AlGeO₃ (space group P3̄1m), temperature: 300, mass of: Ge, mass: 209.0; Boltzmann equation in the hybrid HSE06, with Ge's mass set to 209; HSE06 Boltzmann-transport mean phonon thermal conductivity at 300 K with mass substitution on one element 34.11 W/mK; κ_L along the highest-κ_L direction with one element's mass modified (BTE, HSE06, 300 K) 38.13 W/mK; phonon thermal conductivity κ_ph in the lowest-κ direction at 300 K, from the Boltzmann equation with the HSE06 hybrid functional and a modified mass for one element 26.08 W/mK; phonon thermal conductivity anisotropy (highest/lowest direction) at 300 K from the Boltzmann equation in HSE06, with mass substitution on one element 1.46; average isotopically pure lattice thermal conductivity at 300 K (BTE, HSE06, atomic mass of one element changed) 36.97 W/mK; mean relative phonon linewidth at 300 K (BTE, HSE06, one element's mass changed) 0.70 %
RbMoSbO6 (space group Ima2), temperature: 300, mass of: Rb, mass: 268.0; Boltzmann equation in the hybrid HSE06, with Rb's mass set to 268; HSE06 Boltzmann-transport mean phonon thermal conductivity at 300 K with mass substitution on one element 1.95 W/mK; κ_L along the highest-κ_L direction with one element's mass modified (BTE, HSE06, 300 K) 2.48 W/mK; phonon thermal conductivity κ_ph in the lowest-κ direction at 300 K, from the Boltzmann equation with the HSE06 hybrid functional and a modified mass for one element 1.41 W/mK; phonon thermal conductivity anisotropy (highest/lowest direction) at 300 K from the Boltzmann equation in HSE06, with mass substitution on one element 1.76; average isotopically pure lattice thermal conductivity at 300 K (BTE, HSE06, atomic mass of one element changed) 1.96 W/mK; mean relative phonon linewidth at 300 K (BTE, HSE06, one element's mass changed) 2.37 %
OPYZn (space group R3̄m), temperature: 300, mass of: Y, mass: 140.9; Boltzmann equation in the hybrid HSE06, with Y's mass set to 140.9; HSE06 Boltzmann-transport mean phonon thermal conductivity at 300 K with mass substitution on one element 7.09 W/mK; κ_L along the highest-κ_L direction with one element's mass modified (BTE, HSE06, 300 K) 8.14 W/mK; phonon thermal conductivity κ_ph in the lowest-κ direction at 300 K, from the Boltzmann equation with the HSE06 hybrid functional and a modified mass for one element 4.99 W/mK; phonon thermal conductivity anisotropy (highest/lowest direction) at 300 K from the Boltzmann equation in HSE06, with mass substitution on one element 1.63; average isotopically pure lattice thermal conductivity at 300 K (BTE, HSE06, atomic mass of one element changed) 7.20 W/mK; mean relative phonon linewidth at 300 K (BTE, HSE06, one element's mass changed) 2.02 %
Lu2TiO5 (space group Ama2), temperature: 300, mass of: Lu, mass: 27.0; Boltzmann equation in the hybrid HSE06, with Lu's mass set to 27; HSE06 Boltzmann-transport mean phonon thermal conductivity at 300 K with mass substitution on one element 6.37 W/mK; κ_L along the highest-κ_L direction with one element's mass modified (BTE, HSE06, 300 K) 8.00 W/mK; phonon thermal conductivity κ_ph in the lowest-κ direction at 300 K, from the Boltzmann equation with the HSE06 hybrid functional and a modified mass for one element 5.43 W/mK; phonon thermal conductivity anisotropy (highest/lowest direction) at 300 K from the Boltzmann equation in HSE06, with mass substitution on one element 1.47; average isotopically pure lattice thermal conductivity at 300 K (BTE, HSE06, atomic mass of one element changed) 6.38 W/mK; mean relative phonon linewidth at 300 K (BTE, HSE06, one element's mass changed) 3.15 %
Ca₂Ni₃O₈ (space group C2/m), temperature: 300, mass of: Ca, mass: 300.0; Boltzmann equation in the hybrid HSE06, with Ca's mass set to 300; HSE06 Boltzmann-transport mean phonon thermal conductivity at 300 K with mass substitution on one element 12.08 W/mK; κ_L along the highest-κ_L direction with one element's mass modified (BTE, HSE06, 300 K) 14.40 W/mK; phonon thermal conductivity κ_ph in the lowest-κ direction at 300 K, from the Boltzmann equation with the HSE06 hybrid functional and a modified mass for one element 9.67 W/mK; phonon thermal conductivity anisotropy (highest/lowest direction) at 300 K from the Boltzmann equation in HSE06, with mass substitution on one element 1.49; average isotopically pure lattice thermal conductivity at 300 K (BTE, HSE06, atomic mass of one element changed) 12.60 W/mK; mean relative phonon linewidth at 300 K (BTE, HSE06, one element's mass changed) 0.76 %
lanthanum chromium borate (LaCr₃(BO₃)₄) (space group R32), temperature: 300, mass of: La, mass: 45.0; Boltzmann equation in the hybrid HSE06, with La's mass set to 45 (remark: without scattering by spins); HSE06 Boltzmann-transport mean phonon thermal conductivity at 300 K with mass substitution on one element 11.10 W/mK; κ_L along the highest-κ_L direction with one element's mass modified (BTE, HSE06, 300 K) 12.21 W/mK; phonon thermal conductivity κ_ph in the lowest-κ direction at 300 K, from the Boltzmann equation with the HSE06 hybrid functional and a modified mass for one element 10.54 W/mK; phonon thermal conductivity anisotropy (highest/lowest direction) at 300 K from the Boltzmann equation in HSE06, with mass substitution on one element 1.16; average isotopically pure lattice thermal conductivity at 300 K (BTE, HSE06, atomic mass of one element changed) 11.17 W/mK; κ_L along a at 300 K (HSE06 BTE, one element's mass changed) 10.54 W/mK
AlCuHg₂Se₄ (space group I4̄), temperature: 300, mass of: Hg, mass: 112.4; Boltzmann equation in the hybrid HSE06, with Hg's mass set to 112.4; HSE06 Boltzmann-transport mean phonon thermal conductivity at 300 K with mass substitution on one element 1.51 W/mK; κ_L along the highest-κ_L direction with one element's mass modified (BTE, HSE06, 300 K) 1.51 W/mK; phonon thermal conductivity κ_ph in the lowest-κ direction at 300 K, from the Boltzmann equation with the HSE06 hybrid functional and a modified mass for one element 1.49 W/mK; phonon thermal conductivity anisotropy (highest/lowest direction) at 300 K from the Boltzmann equation in HSE06, with mass substitution on one element 1.02; average isotopically pure lattice thermal conductivity at 300 K (BTE, HSE06, atomic mass of one element changed) 1.51 W/mK; mean relative phonon linewidth at 300 K (BTE, HSE06, one element's mass changed) 4.75 %
AsCuIn₂Te₂ (space group I4̄m2), temperature: 300, mass of: Cu, mass: 107.9; Boltzmann equation in the hybrid HSE06, with Cu's mass set to 107.9; HSE06 Boltzmann-transport mean phonon thermal conductivity at 300 K with mass substitution on one element 6.26 W/mK; κ_L along the highest-κ_L direction with one element's mass modified (BTE, HSE06, 300 K) 7.03 W/mK; phonon thermal conductivity κ_ph in the lowest-κ direction at 300 K, from the Boltzmann equation with the HSE06 hybrid functional and a modified mass for one element 4.71 W/mK; phonon thermal conductivity anisotropy (highest/lowest direction) at 300 K from the Boltzmann equation in HSE06, with mass substitution on one element 1.49; average isotopically pure lattice thermal conductivity at 300 K (BTE, HSE06, atomic mass of one element changed) 6.30 W/mK; mean relative phonon linewidth at 300 K (BTE, HSE06, one element's mass changed) 1.77 %
O₆Rh₂U (space group P4₂/mnm), temperature: 300, mass of: O, mass: 64.0; Boltzmann equation in the hybrid HSE06, with O's mass set to 64; HSE06 Boltzmann-transport mean phonon thermal conductivity at 300 K with mass substitution on one element 18.66 W/mK; κ_L along the highest-κ_L direction with one element's mass modified (BTE, HSE06, 300 K) 22.35 W/mK; phonon thermal conductivity κ_ph in the lowest-κ direction at 300 K, from the Boltzmann equation with the HSE06 hybrid functional and a modified mass for one element 16.82 W/mK; phonon thermal conductivity anisotropy (highest/lowest direction) at 300 K from the Boltzmann equation in HSE06, with mass substitution on one element 1.33; average isotopically pure lattice thermal conductivity at 300 K (BTE, HSE06, atomic mass of one element changed) 18.79 W/mK; mean relative phonon linewidth at 300 K (BTE, HSE06, one element's mass changed) 0.59 %
AgAlS₄Zn₂ (space group I4̄2m), temperature: 300, mass of: Zn, mass: 112.4; Boltzmann equation in the hybrid HSE06, with Zn's mass set to 112.4; HSE06 Boltzmann-transport mean phonon thermal conductivity at 300 K with mass substitution on one element 5.16 W/mK; κ_L along the highest-κ_L direction with one element's mass modified (BTE, HSE06, 300 K) 5.65 W/mK; phonon thermal conductivity κ_ph in the lowest-κ direction at 300 K, from the Boltzmann equation with the HSE06 hybrid functional and a modified mass for one element 4.17 W/mK; phonon thermal conductivity anisotropy (highest/lowest direction) at 300 K from the Boltzmann equation in HSE06, with mass substitution on one element 1.36; average isotopically pure lattice thermal conductivity at 300 K (BTE, HSE06, atomic mass of one element changed) 5.23 W/mK; mean relative phonon linewidth at 300 K (BTE, HSE06, one element's mass changed) 2.32 %
BeZnGe2Sb4 (space group I-42m), temperature: 300, mass of: Sb, mass: 74.9; Boltzmann equation in the hybrid HSE06, with Sb's mass set to 74.9 (remark: without scattering by electrons; metallic, and in good metals electrons carry most of the heat; the lattice part leaves out scattering by electrons, so may be too high); HSE06 Boltzmann-transport mean phonon thermal conductivity at 300 K with mass substitution on one element 23.42 W/mK; κ_L along the highest-κ_L direction with one element's mass modified (BTE, HSE06, 300 K) 24.40 W/mK; phonon thermal conductivity κ_ph in the lowest-κ direction at 300 K, from the Boltzmann equation with the HSE06 hybrid functional and a modified mass for one element 21.46 W/mK; phonon thermal conductivity anisotropy (highest/lowest direction) at 300 K from the Boltzmann equation in HSE06, with mass substitution on one element 1.14; average isotopically pure lattice thermal conductivity at 300 K (BTE, HSE06, atomic mass of one element changed) 24.64 W/mK; κ_L along a at 300 K (HSE06 BTE, one element's mass changed) 24.40 W/mK
Cd₂MgTe₃ (space group Cc), temperature: 300, grain: 20, mass of: Mg, mass: 112.4; Boltzmann equation in the hybrid HSE06, with Mg's mass set to 112.4; HSE06 Boltzmann-transport mean phonon thermal conductivity at 300 K with mass substitution on one element 5.79 W/mK; κ_L along the highest-κ_L direction with one element's mass modified (BTE, HSE06, 300 K) 6.15 W/mK; phonon thermal conductivity κ_ph in the lowest-κ direction at 300 K, from the Boltzmann equation with the HSE06 hybrid functional and a modified mass for one element 5.58 W/mK; phonon thermal conductivity anisotropy (highest/lowest direction) at 300 K from the Boltzmann equation in HSE06, with mass substitution on one element 1.10; average isotopically pure lattice thermal conductivity at 300 K (BTE, HSE06, atomic mass of one element changed) 5.88 W/mK; mean relative phonon linewidth at 300 K (BTE, HSE06, one element's mass changed) 1.83 %
orthorhombic ZnGeN2 (space group Pna21), temperature: 300, mass of: Zn, mass: 24.3; Boltzmann equation in the hybrid HSE06, with Zn's mass set to 24.3; HSE06 Boltzmann-transport mean phonon thermal conductivity at 300 K with mass substitution on one element 81.05 W/mK; κ_L along the highest-κ_L direction with one element's mass modified (BTE, HSE06, 300 K) 82.59 W/mK; phonon thermal conductivity κ_ph in the lowest-κ direction at 300 K, from the Boltzmann equation with the HSE06 hybrid functional and a modified mass for one element 79.51 W/mK; phonon thermal conductivity anisotropy (highest/lowest direction) at 300 K from the Boltzmann equation in HSE06, with mass substitution on one element 1.04; average isotopically pure lattice thermal conductivity at 300 K (BTE, HSE06, atomic mass of one element changed) 87.89 W/mK; mean relative phonon linewidth at 300 K (BTE, HSE06, one element's mass changed) 0.52 %
Ba₂HfO₆Sn (space group Fm3̄m), temperature: 300, mass of: Sn, mass: 47.9; Boltzmann equation in the hybrid HSE06, with Sn's mass set to 47.9; HSE06 Boltzmann-transport mean phonon thermal conductivity at 300 K with mass substitution on one element 8.25 W/mK; κ_L along the highest-κ_L direction with one element's mass modified (BTE, HSE06, 300 K) 8.25 W/mK; phonon thermal conductivity κ_ph in the lowest-κ direction at 300 K, from the Boltzmann equation with the HSE06 hybrid functional and a modified mass for one element 8.25 W/mK; phonon thermal conductivity anisotropy (highest/lowest direction) at 300 K from the Boltzmann equation in HSE06, with mass substitution on one element 1.00; average isotopically pure lattice thermal conductivity at 300 K (BTE, HSE06, atomic mass of one element changed) 8.30 W/mK; mean relative phonon linewidth at 300 K (BTE, HSE06, one element's mass changed) 1.72 %
O₁₀SrV₄ (space group P1̄), temperature: 300, mass of: Sr, mass: 300.0; Boltzmann equation in the hybrid HSE06, with Sr's mass set to 300 (remark: without scattering by spins); HSE06 Boltzmann-transport mean phonon thermal conductivity at 300 K with mass substitution on one element 2.20 W/mK; κ_L along the highest-κ_L direction with one element's mass modified (BTE, HSE06, 300 K) 2.73 W/mK; phonon thermal conductivity κ_ph in the lowest-κ direction at 300 K, from the Boltzmann equation with the HSE06 hybrid functional and a modified mass for one element 1.27 W/mK; phonon thermal conductivity anisotropy (highest/lowest direction) at 300 K from the Boltzmann equation in HSE06, with mass substitution on one element 2.14; average isotopically pure lattice thermal conductivity at 300 K (BTE, HSE06, atomic mass of one element changed) 2.21 W/mK; κ_L along a at 300 K (HSE06 BTE, one element's mass changed) 2.60 W/mK
calcium tin oxide (CaSnO₃) (space group R3̄), temperature: 300, mass of: Ca, mass: 112.4; Boltzmann equation in the hybrid HSE06, with Ca's mass set to 112.4; HSE06 Boltzmann-transport mean phonon thermal conductivity at 300 K with mass substitution on one element 10.02 W/mK; κ_L along the highest-κ_L direction with one element's mass modified (BTE, HSE06, 300 K) 10.64 W/mK; phonon thermal conductivity κ_ph in the lowest-κ direction at 300 K, from the Boltzmann equation with the HSE06 hybrid functional and a modified mass for one element 8.77 W/mK; phonon thermal conductivity anisotropy (highest/lowest direction) at 300 K from the Boltzmann equation in HSE06, with mass substitution on one element 1.21; average isotopically pure lattice thermal conductivity at 300 K (BTE, HSE06, atomic mass of one element changed) 10.20 W/mK; mean relative phonon linewidth at 300 K (BTE, HSE06, one element's mass changed) 1.48 %
CuAlTe2 (space group I-42d), temperature: 300, mass of: Al, mass: 69.7; Boltzmann equation in the hybrid HSE06, with Al's mass set to 69.7; HSE06 Boltzmann-transport mean phonon thermal conductivity at 300 K with mass substitution on one element 9.18 W/mK; κ_L along the highest-κ_L direction with one element's mass modified (BTE, HSE06, 300 K) 9.47 W/mK; phonon thermal conductivity κ_ph in the lowest-κ direction at 300 K, from the Boltzmann equation with the HSE06 hybrid functional and a modified mass for one element 9.04 W/mK; phonon thermal conductivity anisotropy (highest/lowest direction) at 300 K from the Boltzmann equation in HSE06, with mass substitution on one element 1.05; average isotopically pure lattice thermal conductivity at 300 K (BTE, HSE06, atomic mass of one element changed) 9.32 W/mK; mean relative phonon linewidth at 300 K (BTE, HSE06, one element's mass changed) 1.15 %
chalcopyrite lithium gallium telluride, temperature: 300, mass of: Li, mass: 108.0; Boltzmann equation in the hybrid HSE06, with Li's mass set to 108; HSE06 Boltzmann-transport mean phonon thermal conductivity at 300 K with mass substitution on one element 2.73 W/mK; κ_L along the highest-κ_L direction with one element's mass modified (BTE, HSE06, 300 K) 3.11 W/mK; phonon thermal conductivity κ_ph in the lowest-κ direction at 300 K, from the Boltzmann equation with the HSE06 hybrid functional and a modified mass for one element 2.55 W/mK; phonon thermal conductivity anisotropy (highest/lowest direction) at 300 K from the Boltzmann equation in HSE06, with mass substitution on one element 1.22; average isotopically pure lattice thermal conductivity at 300 K (BTE, HSE06, atomic mass of one element changed) 2.79 W/mK; mean relative phonon linewidth at 300 K (BTE, HSE06, one element's mass changed) 1.80 %
Mg₂S₃Zn (space group Cmc2₁), temperature: 300, mass of: Zn, mass: 24.3; Boltzmann equation in the hybrid HSE06, with Zn's mass set to 24.3; HSE06 Boltzmann-transport mean phonon thermal conductivity at 300 K with mass substitution on one element 28.58 W/mK; κ_L along the highest-κ_L direction with one element's mass modified (BTE, HSE06, 300 K) 29.46 W/mK; phonon thermal conductivity κ_ph in the lowest-κ direction at 300 K, from the Boltzmann equation with the HSE06 hybrid functional and a modified mass for one element 26.98 W/mK; phonon thermal conductivity anisotropy (highest/lowest direction) at 300 K from the Boltzmann equation in HSE06, with mass substitution on one element 1.09; average isotopically pure lattice thermal conductivity at 300 K (BTE, HSE06, atomic mass of one element changed) 29.91 W/mK; mean relative phonon linewidth at 300 K (BTE, HSE06, one element's mass changed) 0.70 %
HgBeTe2 (space group I-42d), temperature: 300, mass of: Be, mass: 200.6; Boltzmann equation in the hybrid HSE06, with Be's mass set to 200.6; HSE06 Boltzmann-transport mean phonon thermal conductivity at 300 K with mass substitution on one element 2.93 W/mK; κ_L along the highest-κ_L direction with one element's mass modified (BTE, HSE06, 300 K) 3.02 W/mK; phonon thermal conductivity κ_ph in the lowest-κ direction at 300 K, from the Boltzmann equation with the HSE06 hybrid functional and a modified mass for one element 2.74 W/mK; phonon thermal conductivity anisotropy (highest/lowest direction) at 300 K from the Boltzmann equation in HSE06, with mass substitution on one element 1.10; average isotopically pure lattice thermal conductivity at 300 K (BTE, HSE06, atomic mass of one element changed) 2.93 W/mK; mean relative phonon linewidth at 300 K (BTE, HSE06, one element's mass changed) 2.70 %
GeLi₂MnO₄ (space group Pmn2₁), temperature: 300, mass of: Li, mass: 23.0; Boltzmann equation in the hybrid HSE06, with Li's mass set to 23 (remark: without scattering by spins); HSE06 Boltzmann-transport mean phonon thermal conductivity at 300 K with mass substitution on one element 8.97 W/mK; κ_L along the highest-κ_L direction with one element's mass modified (BTE, HSE06, 300 K) 11.09 W/mK; phonon thermal conductivity κ_ph in the lowest-κ direction at 300 K, from the Boltzmann equation with the HSE06 hybrid functional and a modified mass for one element 6.60 W/mK; phonon thermal conductivity anisotropy (highest/lowest direction) at 300 K from the Boltzmann equation in HSE06, with mass substitution on one element 1.68; average isotopically pure lattice thermal conductivity at 300 K (BTE, HSE06, atomic mass of one element changed) 9.17 W/mK; κ_L along a at 300 K (HSE06 BTE, one element's mass changed) 11.09 W/mK
ordered Mg₀.₂Hg₀.₈Te (space group I4̄), temperature: 300, mass of: Mg, mass: 200.6; Boltzmann equation in the hybrid HSE06, with Mg's mass set to 200.6; HSE06 Boltzmann-transport mean phonon thermal conductivity at 300 K with mass substitution on one element 1.22 W/mK; κ_L along the highest-κ_L direction with one element's mass modified (BTE, HSE06, 300 K) 1.26 W/mK; phonon thermal conductivity κ_ph in the lowest-κ direction at 300 K, from the Boltzmann equation with the HSE06 hybrid functional and a modified mass for one element 1.15 W/mK; phonon thermal conductivity anisotropy (highest/lowest direction) at 300 K from the Boltzmann equation in HSE06, with mass substitution on one element 1.09; average isotopically pure lattice thermal conductivity at 300 K (BTE, HSE06, atomic mass of one element changed) 1.23 W/mK; mean relative phonon linewidth at 300 K (BTE, HSE06, one element's mass changed) 4.59 %
AgCo₄InSe₈ (space group F4̄3m), temperature: 300, mass of: Ag, mass: 63.5; Boltzmann equation in the hybrid HSE06, with Ag's mass set to 63.5; HSE06 Boltzmann-transport mean phonon thermal conductivity at 300 K with mass substitution on one element 10.45 W/mK; κ_L along the highest-κ_L direction with one element's mass modified (BTE, HSE06, 300 K) 10.45 W/mK; phonon thermal conductivity κ_ph in the lowest-κ direction at 300 K, from the Boltzmann equation with the HSE06 hybrid functional and a modified mass for one element 10.45 W/mK; phonon thermal conductivity anisotropy (highest/lowest direction) at 300 K from the Boltzmann equation in HSE06, with mass substitution on one element 1.00; average isotopically pure lattice thermal conductivity at 300 K (BTE, HSE06, atomic mass of one element changed) 10.66 W/mK; mean relative phonon linewidth at 300 K (BTE, HSE06, one element's mass changed) 0.76 %
CuGd₂RbS₄ (space group Cmcm), temperature: 300, mass of: Cu, mass: 127.1; Boltzmann equation in the hybrid HSE06, with Cu's mass set to 127.1 (remark: without scattering by spins); HSE06 Boltzmann-transport mean phonon thermal conductivity at 300 K with mass substitution on one element 2.43 W/mK; κ_L along the highest-κ_L direction with one element's mass modified (BTE, HSE06, 300 K) 3.38 W/mK; phonon thermal conductivity κ_ph in the lowest-κ direction at 300 K, from the Boltzmann equation with the HSE06 hybrid functional and a modified mass for one element 1.79 W/mK; phonon thermal conductivity anisotropy (highest/lowest direction) at 300 K from the Boltzmann equation in HSE06, with mass substitution on one element 1.89; average isotopically pure lattice thermal conductivity at 300 K (BTE, HSE06, atomic mass of one element changed) 2.45 W/mK; κ_L along a at 300 K (HSE06 BTE, one element's mass changed) 3.38 W/mK
Sn2GeO6 (space group P42/mnm), temperature: 300, mass of: Ge, mass: 47.9; Boltzmann equation in the hybrid HSE06, with Ge's mass set to 47.9; HSE06 Boltzmann-transport mean phonon thermal conductivity at 300 K with mass substitution on one element 28.60 W/mK; κ_L along the highest-κ_L direction with one element's mass modified (BTE, HSE06, 300 K) 31.74 W/mK; phonon thermal conductivity κ_ph in the lowest-κ direction at 300 K, from the Boltzmann equation with the HSE06 hybrid functional and a modified mass for one element 27.03 W/mK; phonon thermal conductivity anisotropy (highest/lowest direction) at 300 K from the Boltzmann equation in HSE06, with mass substitution on one element 1.17; average isotopically pure lattice thermal conductivity at 300 K (BTE, HSE06, atomic mass of one element changed) 29.83 W/mK; mean relative phonon linewidth at 300 K (BTE, HSE06, one element's mass changed) 0.84 %
CuNbO3F (space group P-1), temperature: 300, mass of: Nb, mass: 184.0; Boltzmann equation in the hybrid HSE06, with Nb's mass set to 184 (remark: without scattering by spins); HSE06 Boltzmann-transport mean phonon thermal conductivity at 300 K with mass substitution on one element 5.04 W/mK; κ_L along the highest-κ_L direction with one element's mass modified (BTE, HSE06, 300 K) 6.44 W/mK; phonon thermal conductivity κ_ph in the lowest-κ direction at 300 K, from the Boltzmann equation with the HSE06 hybrid functional and a modified mass for one element 2.25 W/mK; phonon thermal conductivity anisotropy (highest/lowest direction) at 300 K from the Boltzmann equation in HSE06, with mass substitution on one element 2.86; average isotopically pure lattice thermal conductivity at 300 K (BTE, HSE06, atomic mass of one element changed) 5.05 W/mK; κ_L along a at 300 K (HSE06 BTE, one element's mass changed) 4.44 W/mK